Computed values

| Crystal | Space group | System | Theory | Remark | Result |
|---|---|---|---|---|---|
| Sr3AsBi(100) | Pmmn | 7.2 Å film | r2SCAN+SOC | - | CBM depth below vacuum 3.48 eV |
| Ag2Cu3NiSn2 | Pmm2 | - | GGA-PBEsol | - | DOS near EF (about ±0.4 eV) 0.360 states/eV per atom |
| BaMn2Al9 | P6/mmm | - | MS1 | - | DOS near EF (about ±0.4 eV) 0.347 states/eV per atom; spin polarization near EF -40.24 %; highest spin moment of any atom 1.886 μ_B |
| NbPt3Al2 | P4/mmm | (110) surface, 8.0 Å film | GGA-PBEsol | - | theoretical band gap 0.00 eV |
| La4Ag3Cu(110) | P4/mmm | 7.8 Å film | LDA | doubtful: it includes the strain energy of another functional's geometry | surface energy 0.95 J m⁻² |
| Cu3PtCo4O8 | R-3m | - | GGA-PBEsol | doubtful | DOS near EF (about ±0.4 eV) 0.430 states/eV per atom |
| Sn2Si2Ge3 | Cm | Sb-for-Si substitution (SbSi) (site 2 of 4), 1 in 12 | BEEF-vdW | - | theoretical electronic gap between occupied and empty levels 0.000 eV |
| K2TaNbO6 | Fm-3m | - | HSE06 | - | mass per unit volume 5.883 g/cc; mean nearest-neighbour distance 2.155 angstrom; unit-cell parameter a 7.968 angstrom; Ta–neighbour distance averaged over the 6 closest atoms 1.995 angstrom; Nb–neighbour distance averaged over the 6 closest atoms 1.989 angstrom |
| Sr3Au2Sn4 | C2/m | - | optB88-vdW | - | DOS near EF (about ±0.4 eV) 0.414 states/eV per atom |
| Mn4VPtC2 | Immm | - | GGA-PBEsol | - | DOS near EF (about ±0.4 eV) 0.992 states/eV per atom; arithmetic mean of the Voigt and Reuss shear moduli 169.6 GPa; Hill Young's modulus EH 432.0 GPa; Hill-averaged Poisson ratio 0.274; longitudinal wave velocity of the polycrystalline aggregate 7.277 km/s; polycrystalline transverse sound velocity 4.061 km/s |
| Mg2RhBiO6 | R3 | neutral Bi vacancy (VBi), 40-atom cell | GGA-PBEsol | - | DOS near EF (about ±0.4 eV) 0.484 states/eV per atom |
| RbSb2Se4(001) | P-1 | 9.3 Å film | HSE06 | - | VBM depth below vacuum 5.56 eV |
| Cs2MnF2Cl4(100) | I4/mmm | 10.3 Å film | GGA-PBEsol | - | highest spin moment of any atom 2.522 μ_B |
| NbVO5 | C2/m | Sn-for-Nb substitution (Sn_Nb), 1 in 6 | HSE06+D3(BJ) | doubtful: it includes the strain energy of another functional's geometry | energy of substitution 5.79 eV |
| HfTi2Fe3Ir2RhGa3 | Cm | - | OFR2 | doubtful: it includes the strain energy of another functional's geometry | formation energy -0.64 eV/atom |
| Eu2O2S | P-3m1 | (11-20) surface, 5.8 Å film | CHGNet 0.3.0 (machine-learned potential) | - | surface energy 0.69 J m⁻² |